Computed values

Compound	Space group	Theory	Formation energy [eV per atom]
cubic UCo4Al	#216	rVV10	-0.3
monoclinic CdZn5STe3Se2	#6	PET-OMat-S (machine-learned potential)	-0.6